Compound & Symmetry & Functional & Total energy with respect to the body-centered cubic phase [meV/atom] \\
\hline
Rb (rubidium) & I4/mmm & MACE-MPA-0 (machine-learned potential) & 0.00 \\